DFT results

Calculations on the Ga-Al compound GaAl in R-3m, #166 (+3% biaxial strain in the (10-10) plane) with MACE-MPA-0 (machine-learned potential) yield a mean atomic volume of 17.7 Å^3/atom.

Calculations on YScGaN3 in Cm (-2% biaxial strain in the (001) plane) with PET-OMAD-S (machine-learned potential) yield a mean atomic volume of 11.5 Å^3/atom.

Calculations on the cobalt hafnium silicide Co2HfSi2 in I4/mmm, #139 with PET-OMAD-S (machine-learned potential) yield a mean atomic volume of 13.0 Å^3/atom.

Calculations on the hafnium nickel silicide Hf3NiSi4 in Pm, #6 (+0.75% biaxial strain in the (010) plane) with GGA-PBE yield a mean atomic volume of 16.5 Å^3/atom.